Calculated properties

With r2SCAN meta-GGA, we obtain for V3CrB2 (Fmm2) (remark: doubtful: the cell and its end members may not have kept one structure) a formation energy referenced to the I4/mcm phases of Cr2B and V2B of -1.991 meV/atom.